tin antimonide (Sn$_{4}$Sb) in I4$_{1}$/a, (121) face
functional: r²SCAN
surface energy γ: 0.27 J m⁻²

molybdenum technetium beryllium silicide (MoTc$_{4}$BeSi$_{2}$) in I4/mcm, (211) face
functional: r²SCAN
surface energy γ: 2.64 J m⁻²